Computed values

Crystal & System & Functional & Remark & Energy relative to 0.75 rock-salt MgO + 0.25 rock-salt SrO [meV per formula unit] \\
\hline
Sr-substituted rocksalt MgO (4 Sr_Mg per 16-f.u. cell) & 1 SQS cell, stress = 0 & DFT (LDA) & not checked against measurements & 389.2 \\